Simulation summary

Calculations on Hf-site Lu in HfO2 (Pca21, #29) (charge +1, spin 1, about C1 symmetry, nucleus: O with 2 Hf at 2.02 to 2.13 Å and 1 Lu at 2.39 Å, 2.96 Å from the atom with the most spin) with PBEsol on HSE06 geometries (remark: a lower, rearranged state exists; the electron may be partly the host's own) yield an isotropic hyperfine interaction with the oxygen-17 nucleus of -11.4 MHz, an anisotropic part b of the ¹⁷O hyperfine interaction (A∥ = a_iso + 2b) of -26.3 MHz, a ¹⁷O quadrupole coupling constant of -5.28 MHz and a site spin magnetisation (Voronoi-cell integration) of 0.355 electrons.

Calculations on Al-site Hf paired with Al-site Mg in θ-Al2O3 (charge +1, spin 1/2, on the Al site with 6 O at a mean 1.93 Å and the Al site with 6 O at a mean 1.93 Å, about C1 symmetry, nucleus: O with 2 Al at 1.73 Å and 1 Mg at 1.97 Å, 2.9 Å from the atom with the most spin) with DFT-HSE06 (remark: HSE06, which gave the structure, may spread the hole too far) yield an isotropic hyperfine interaction with the oxygen-17 nucleus of -3.35 MHz, an anisotropic part b of the ¹⁷O hyperfine interaction (A∥ = a_iso + 2b) of -4.31 MHz, a ¹⁷O quadrupole coupling constant of 3.29 MHz, a quadrupolar asymmetry parameter ηQ of 0.26, a site spin magnetisation (Voronoi-cell integration) of 0.023 electrons and a s-orbital spin population in the atom's PAW sphere of 0.001 electrons.